Calculated properties

With ωB97M-V/SMD//B3LYP-D4 with no outer waters, we obtain for the aqueous [Au(HSO4)(H2O)] complex (linear, singlet, ligand bound by 1 sulfuryl O, protonated at sulfuryl O; ligand, in any protonation state: sulfate) an intrinsic atomic orbital (IAO) charge of the Au atom of 0.59 e, an intrinsic atomic orbital charge on the hydrogen sulfate ligand of -0.78 e, an IAO fragment charge of coordinated H2O of 0.19 e and a highest IAO charge on any H atom of 0.456 e.